Ba1 O7 Te2 [C2/c, no. 15]
functional: DFT-r2SCAN
magnetic moment: 0.00 Bohr magnetons per atom

CsTcBr3 [P63/mmc]
functional: r2SCAN+rVV10
remark: the magnetic order is undecided
magnetic moment: 0.04 Bohr magnetons per atom

Li1 O4 Rb1 W1 [I-4, no. 82]
functional: DFT-PBE
magnetic moment: 0.00 Bohr magnetons per atom

Cs1 Na1 O6 V2 [I4/m, no. 87]
functional: DFT-r2SCAN
magnetic moment: 0.00 Bohr magnetons per atom

As2 Eu2 Li1 Na1 [Ibam, no. 72]
functional: DFT-r2SCAN
magnetic moment: 2.33 Bohr magnetons per atom

Ga2 Sr1 Te4 [I-4, no. 82]
functional: r2SCAN+rVV10
magnetic moment: 0.00 Bohr magnetons per atom

Ca1 Cr1 Cs2 F6 [I4/mmm, no. 139]
functional: r2SCAN+U
remark: the magnetic order is undecided
magnetic moment: 0.40 Bohr magnetons per atom

BaMg2 [P63/mmc]
functional: DFT-PBE
magnetic moment: 0.00 Bohr magnetons per atom

In5 Rh1 Tb1 [P4/mmm, no. 123]
functional: DFT-PBE
remark: 4f moments left out
magnetic moment: 0.00 Bohr magnetons per atom

PbF4 [I4/mmm]
functional: DFT-HSE06
magnetic moment: 0.00 Bohr magnetons per atom

Ba1 Mn1 O2 [I-42d, no. 122]
functional: r2SCAN+U
magnetic moment: 0.00 Bohr magnetons per atom

FrTaCl6 [R-3]
functional: HSEsol
magnetic moment: 0.00 Bohr magnetons per atom

Ca1 K1 Mn1 O4 [Cm, no. 8]
functional: r2SCAN+U
magnetic moment: 0.00 Bohr magnetons per atom

Bi2 Se2 Te1 [P-3m1, no. 164]
functional: r2SCAN+rVV10
magnetic moment: 0.00 Bohr magnetons per atom

Cl3 Cs3 I6 Sb2 [P-3m1, no. 164]
functional: HSEsol
magnetic moment: 0.00 Bohr magnetons per atom

chromium(VI) sulfide [Pnnm, no. 58]
functional: DFT-r2SCAN
magnetic moment: 0.00 Bohr magnetons per atom

Ba2 Hg1 O6 W1 [C2, no. 5]
functional: HSEsol
magnetic moment: 0.00 Bohr magnetons per atom

Co2 Si3 Ta1 Ti2 [Cmcm, no. 63]
functional: DFT-PBE
magnetic moment: 0.00 Bohr magnetons per atom

MgNi2Bi [Fm-3m]
functional: DFT-r2SCAN
magnetic moment: 0.00 Bohr magnetons per atom

Cd2 Lu1 O6 Ta1 [C2/m, no. 12]
functional: r2SCANh
magnetic moment: 0.00 Bohr magnetons per atom

TiNS4 [P-1]
functional: r2SCAN+rVV10
magnetic moment: 0.00 Bohr magnetons per atom

Pd3 Si5 Tm2 [Ibam, no. 72]
functional: DFT-PBE
remark: 4f moments left out
magnetic moment: 0.00 Bohr magnetons per atom

CdI2-type titanium(II) bromide [P-3m1, no. 164]
functional: rev-vdW-DF2
magnetic moment: 0.00 Bohr magnetons per atom

I5 Mn4 N1 [P31m, no. 157]
functional: r2SCAN+U+rVV10
magnetic moment: 0.00 Bohr magnetons per atom

Mg4 Sm1 Tl5 [P4/m, no. 83]
functional: DFT-r2SCAN
remark: 4f moments left out
magnetic moment: 0.00 Bohr magnetons per atom

As4 Ge2 Li6 Mg7 [P3m1, no. 156]
functional: DFT-r2SCAN
magnetic moment: 0.00 Bohr magnetons per atom

Cu1 K1 Nd2 S4 [Cmcm, no. 63]
functional: r2SCANh
remark: 4f moments left out
magnetic moment: 0.00 Bohr magnetons per atom

F6 K1 Na1 Ti1 [P4/nmm, no. 129]
functional: DFT-r2SCAN
magnetic moment: 0.00 Bohr magnetons per atom

F8 Mn3 [P2, no. 3]
functional: r2SCAN+U+rVV10
magnetic moment: 1.18 Bohr magnetons per atom

barium iron tantalate [Fm-3m, no. 225]
functional: r2SCAN+U
magnetic moment: 0.00 Bohr magnetons per atom

Ba2TaMoO6 [P63/mmc]
functional: DFT-r2SCAN
magnetic moment: 0.00 Bohr magnetons per atom

Au2 Cs1 Li1 S2 [Cmme, no. 67]
functional: DFT-PBEsol
magnetic moment: 0.00 Bohr magnetons per atom